First-principles data

formula & system & functional & remark & nuclear quadrupole coupling constant C_Q of ¹⁷O [MHz] & asymmetry parameter of the nuclear quadrupole interaction \\
\hline
low-density amorphous InGaZnO$_{4}$ (4.75 g/cm³) & O atom (bonded to 1 In and 2 Ga; 3.75 Å from the defect) at interstitial H (charge +1; as a hydroxyl; nearest metals Ga at 2.5 Å, In at 2.8 Å, In at 2.9 Å, In at 3.0 Å and In at 3.0 Å) & r²SCAN & such values missed their lab check; a learned potential made the glass; includes a lasting rearrangement of the glass & 5.03 & 0.80 \\